Simulation summary

At the r2SCAN level, Ge₅SSe₂Te₂ (space group R-3m, no. 166) (external pressure of 1 GPa) shows a volume per atom of 23.0 Å³ per atom. At the r2SCAN+D3(BJ) level, C₁₆H₄F₆P₂Se₂ (space group P-1, no. 2) shows a volume per atom of 12.7 Å³ per atom. At the r2SCAN level, SbSO (space group I4/mmm) shows a volume per atom of 17.5 Å³ per atom. According to PBEsol, Hf₃TiP₄ (space group P3m1, no. 156) has a volume per atom of 16.9 Å³ per atom. According to r2SCAN+D3(BJ), SbS2 (space group C2/m) (started as C2) has a volume per atom of 23.7 Å³ per atom. According to BEEF-vdW, W₂TiMoS₈ (space group P3m1, no. 156) (ε_biax = +1.6% in the (0001) plane) has a volume per atom of 20.3 Å³ per atom. At the PBEsol level, In₂GeS (space group Pmn2₁, no. 31) shows a volume per atom of 27.5 Å³ per atom. At the EAM (force field) level, Pt₃Al (space group Pmmn, no. 59) shows a volume per atom of 15.2 Å³ per atom.